First-principles data

We ran r2SCAN+rVV10 on the band of the C-H stretch of CH3 bonded to N (the higher in wavenumber of 2 such; 4 modes per cell) at the reacting site after the step O-SiMe3* + Sn(NMe2)4 → O-Sn(NMe2)3* + SiMe3(NMe2) (earlier: SiMe3(NMe2) binds at O-H and loses NMe2 as HNMe2) on α-cristobalite SiO2(101) surface with 4.9 single silanol groups per nm² (1.6 nm² cell) (remark: such values missed their lab check in r2SCAN+rVV10; the product may have lower forms) and found that its intensity-weighted band centre (harmonic) is 3008 1/cm, its fundamental frequency in the Morse oscillator model is 2878 1/cm and its harmonic wavenumber with deuterium substituted for hydrogen is 2222 1/cm.

We ran DFT (PBEsol) on a 5-atom Mg cluster on clean beta-phase Mo2N(001) (lowest form found, unreacted with the surface) (remark: the same calculation in r2SCAN+rVV10 missed its lab check; a larger cell may hold a lower, longer shape) and found that its island binding energy per atom with respect to well-separated adatoms (> 0 if bound) is 0.31 eV, its E_detach (one atom to an isolated adatom) is 0.37 eV, its formation energy per atom with respect to bulk metal is -0.44 eV, its binding energy per atom relative to free atoms (positive = bound) is 2.16 eV and its E_frag (3 + 2 atoms, fragments adsorbed) is 0.68 eV.

When the reaction CH3CH2I* → CH2CH2I* + H* on Ir(111) precovered with 11.6 F per nm² (1.03 nm² cell) is calculated with r2SCAN+rVV10//rev-vdW-DF2 (remark: the same calculation in rev-vdW-DF2 missed its lab check on clean surfaces' barriers; any barrier to entering the layer is left out), the apparent activation barrier, referenced to the gas-phase reactant is -1.79 eV.

We ran r2SCAN+rVV10 on a surface O atom (bonded to 2 Al, and to C of the adsorbate; 0.2 Å above the adsorbate-free surface's top heavy atom) beside intact adsorbed COS on clean (0001)-oriented α-Al2O3 surface (coverage 0.73 per nm²) and found that its minimum bond distance r_min(O–Al) is 1.90 angstrom, its O-Al bond length (max) is 1.99 angstrom and its O–C bond length to the adsorbate is 1.37 angstrom.

When the homogeneous gas-phase protolytic reaction between Nb(OH)Cl4 and H2O producing Nb(OH)2Cl3 and HCl is calculated with ωB97M-V//ωB97X-D3(BJ) (remark: this method missed its lab check on transition metals' reaction enthalpies), the ΔH of reaction at 298 K is -9.1 kJ/mol, the molar Gibbs energy change on reaction at 100 °C and a pressure of 1 bar is -3.9 kJ/mol, the molar Gibbs energy change on reaction at 200 °C and a pressure of 1 bar is -2.7 kJ/mol, the molar Gibbs energy change on reaction at 300 °C and a pressure of 1 bar is -1.7 kJ/mol and the molar Gibbs energy change on reaction at 400 °C and a pressure of 1 bar is -0.8 kJ/mol.

When (10-10) cleavage through a layer of substitutional Te on N sites in aluminum nitride in P6_3mc, #186 (wurtzite structure, 1.62 Te per nm² or 1 per 4 primitive cells of the plane, neutral cell, cut between atomic planes 1.79 Å apart, with Al and N outermost on both sides) is calculated with r2SCAN+rVV10 on r2SCAN geometries (remark: not checked against measurements), the change in the work of rigid separation from the pure host value, per tellurium atom is -4.97 eV, the peak cohesive stress in unrelaxed cleavage, approximated by the stress at r2SCAN's peak-stress opening is 38.8 GPa and the relative change in cohesive strength vs. the pure crystal (estimated at the r2SCAN peak-stress separation) is -14.4 %.

When a Hf atom (bonded to 3 N and 5 C) of intact adsorbed HfCp(NMe2)3 on clean InP(110) (coverage 0.68 per nm²) is calculated with PBEsol ΔSCF on r2SCAN+rVV10 geometries (remark: not checked against measurements; less sure for a transition metal in a compound), the Hf 4f7/2 CLS (reference: Hf coordinated to 3 N and 5 C in a free CpHf(NMe2)3 molecule) is 0.65 eV.

We ran r2SCAN+rVV10//rev-vdW-DF2 on hydrogen loss from adsorbed Si2H6 (Si2H6* → SiH3SiH2* + H*) on the Si-terminated C54-TiSi2(111) slab carrying 1.7 preadsorbed C6H6/nm² (1.82 nm² cell) (remark: not checked against measurements; an adsorbed state may be short-lived; it may split as it lands) and found that its ΔrE for separately adsorbed species is -0.30 eV.